Calculated properties

formula; symmetry; functional; result
IrFeSrO₆; P312; r2SCAN; "mean spins with what they induce (Fe) 3.87 μB; mean spins with what they induce (Ir) 2.64 μB"
BiAu₂Y₂; P4/mbm; r2SCAN+rVV10; "states at the Fermi level per eV per atom of its element (Y 4d) 0.54; states at the Fermi level per eV per atom of its element (Au 5d) 0.042; states at the Fermi level per eV per atom of its element (Bi 6s) 0.053; states at the Fermi level per eV per atom of its element (Bi 6p) 0.46"
Rh₃Zr₂Ca; P4/mmm; r2SCAN; "shear modulus 43.1 GPa; Young's modulus 115 GPa; Poisson ratio 0.33; density 7.84 g/cm³; hydrostatic bulk modulus 113 GPa; universal anisotropy index 0.10"
Al₃GaPd₄; R3̄m; r2SCAN; energy of formation -0.8 eV per atom
Sr3La2UAs6; C2/m; r2SCAN+rVV10; "nearest neighbours (U–As) 2.79 Å; nearest neighbours (La–As) 3.05 Å; nearest neighbours (Sr–As) 3.11 Å"
C₈H₆Br₂O₄; P2₁/c; r2SCAN+rVV10; "mean Bader basin volume (C) 8.3 Å³; mean Bader basin volume (H) 5.9 Å³; mean Bader basin volume (O) 15.1 Å³; mean Bader basin volume (Br) 31.3 Å³"
C₁₆H₁₂O₉; P1̄; r2SCAN+rVV10; volume 10 Å³ per atom
CrCu₃Rb₂F₁₂; C2/m; r2SCAN+U; "mean Bader charge (Rb) 0.94 e; mean Bader charge (Cu) 1.45 e; mean Bader charge (Cr) 2.33 e; mean Bader charge (F) -0.71 e"
CuCo₂La₄; Cmcm; r2SCAN; "states at the Fermi level per eV per atom of its element (La 5d) 0.90; states at the Fermi level per eV per atom of its element (La 4f) 0.089; states at the Fermi level per eV per atom of its element (Co 3d) 0.31; states at the Fermi level per eV per atom of its element (Cu 3d) 0.052"
Nb3Mn; Immm; r2SCAN; volume 17 Å³ per atom
Ba2RhBi6; P-3m1; r2SCAN+rVV10; "reflectance (450 nm) 55 %; reflectance (550 nm) 61 %; reflectance (633 nm) 64 %; reflectance (650 nm) 64 %"
Rh6CuGa5; Cmmm; r2SCAN; "permittivity at 633 nm (ε1) 2.9; permittivity at 633 nm (ε2) 19"